compound	space group	method	remark	energy of mixing from BaGaAl and BaGaSi in the P4/nmm structure [meV/atom]
AlGa$_4$Ba$_4$Si$_3$	I-42m, tetragonal	DFT (PBEsol)	doubtful	6.006